Computed values

PBEsol run on CsTlCl3 (cesium thallium trichloride) (Fm-3m) finished: E_f = -1.36 eV per atom